Simulation summary

monoclinic GaCr$_{2}$AuO$_{4}$ (space group C2/m), +1% (001) biaxial strain by SevenNet-0 (machine-learned potential) (remark: not the ground state) → strain energy 1.728 meV/atom, mean biaxial stress (tension positive) 2.292 GPa
rhombohedral AlCu$_{2}$Ag$_{2}$ (space group R3m), +0.8% (0001) biaxial strain by DFT (r2SCAN) → electronic DOS in a window of about ±0.2 eV centered on the Fermi energy 0.284 states/eV per atom